Calculated properties

At the r²SCAN+D3(BJ) level, GaIn3Se2S2 (R3m, no. 160) (+1.5% uniaxial strain parallel to [11-20]) shows a lattice constant a of 3.877 Å, a lattice constant c of 49.01 Å, a density of 4.920 g/cm³, a mean distance to the nearest neighbour of 2.537 Å, a shortest distance from In to its first shell of neighbours of 2.522 Å and a longest distance from In to its first shell of neighbours of 2.785 Å.